Calculated properties

compound, space group, case, method, remark, VBM depth below vacuum [eV]
zinc beryllium selenide (ZnBeSe2), "Cm, no. 8", "(30-1) slab, Se-terminated, with Zn2Be2Se3 beneath, from the bulk band edges", r2SCAN meta-GGA, -, 5.93
YOF(100), "Pnma, no. 62", "O-terminated, with Y beneath, from the bulk band edges", HSE06 hybrid DFT, -, 6.59
Al2Cs2As2O7(010), "Imm2, no. 44", "terminated by half a layer of Cs2O, with AlO beneath, from the bulk band edges", r2SCAN meta-GGA, -, 4.51
huntite-type LaFe3B4O12(11-23), -, "terminated by 2 O (out of 3 O), with B, half a layer of Fe, O, half a layer of O, Fe, half a layer of B, O (out of LaO), half a layer of O and 3 O beneath, from the bulk band edges", r2SCAN+U, -, 6.96
olivine-type HoNaGeO4(110), -, "terminated by 2 O, with GeO2 beneath, from the bulk band edges", r2SCAN meta-GGA, 4f levels left out, 6.87
sodium magnesium nickel hydride (Na2Mg2NiH6), "Pnma, no. 62", "(101) slab, Na-terminated, with 2 H (out of NaH2), Na, Na (out of NaH2) and NaH3 beneath, from the bulk band edges", HSE06 hybrid DFT, -, 3.11
silver palladium fluoride (Ag3PdF7), "Cm, no. 8", "(110) slab, F-terminated, with Ag beneath, from the bulk band edges", r2SCAN meta-GGA, -, 7.56
Mg3CdSe4, P-43m, "(210) surface, ending in half a plane of MgCd over 2 Se, from the bulk band edges", HSE06 hybrid DFT, -, 6.81
GaVO3, P63/mmc, "(0001) surface, ending in half a plane of GaO over O, from the bulk band edges", r2SCAN+U, -, 5.49
zirconium selenide (ZrSe3), "P2_1/m, no. 11", "(100) slab, Se-terminated, with Se and Zr beneath, from the bulk band edges", r2SCAN+rVV10, -, 5.24
Mn2SnS4, Cmmm, "(010) surface, ending in half a plane of SnS2 over Mn2S2, from the bulk band edges", r2SCAN meta-GGA, -, 5.60
strontium vanadium oxide (Sr2V2O7), "C2/m, no. 12", "(010) slab, Sr-terminated, with 2 O beneath, from the bulk band edges", r2SCAN meta-GGA, -, 5.46
Ba2SrTeO6, C2/m, "(11-1) surface, ending in O over 2 Ba, from the bulk band edges", HSE06 hybrid DFT, -, 5.20
apatite-type V3Ba5O12F(10-10), -, "BaO2-terminated, with Ba2O beneath, from the bulk band edges", HSE06 hybrid DFT, -, 6.56
lanthanum indium oxide (LaInO3), "P6_3cm, no. 185", "(11-20) slab, InO2-terminated, with La2O2 beneath, from the bulk band edges", HSE06 hybrid DFT, -, 6.52
Zn2Sr2Sb2O(11-20), "P6_3/mmc, no. 194", "Zn2Sr2Sb2O-terminated, with Zn2Sr2Sb2O beneath, from the bulk band edges", r2SCAN meta-GGA, -, 3.74
yttrium copper hafnium sulfide (YCuHfS4), "Imma, no. 74", "(011) slab, terminated by half a layer of Y, with Cu beneath, from the bulk band edges", r2SCAN meta-GGA, -, 3.61
CsTaP2O8(101), "C2/m, no. 12", "O-terminated, with O and 2 O beneath, from the bulk band edges", r2SCAN meta-GGA, -, 7.97
chromium bromide (CrBr2), "C2/m, no. 12", "(100) slab, Br-terminated, with Cr beneath, from the bulk band edges", r2SCAN+U+rVV10, -, 6.01
fluorite-type HgF2(331), -, "F-terminated, with Hg beneath, from the bulk band edges", HSE06 hybrid DFT, -, 8.84
ZnSO4(110), "Pnma, no. 62", "O-terminated, with O and O beneath, from the bulk band edges", HSE06 hybrid DFT, -, 8.93
RbHgSbSe3, P21/c, "(001) surface, ending in Sb over Se, from the bulk band edges", HSE06 hybrid DFT, -, 4.74
CdZn3Te4, P-43m, "(110) surface, ending in Te over 2 Zn, from the bulk band edges", r2SCAN+rVV10, -, 5.45
Sr2CrMoO6, C2/m, "(001) surface, ending in half a plane of Cr over O, from the bulk band edges", r2SCAN+U, -, 3.08